Simulation summary

NaAc₂FeO₆ (space group Fm3̄m, cubic) | PBEsol (remark: not the ground state) | magnetic moment 0.3 μB per atom
Fe₄Pt₃Ag₂ (space group C2/m, monoclinic) | HSE06 | magnetic moment 1.6 μB per atom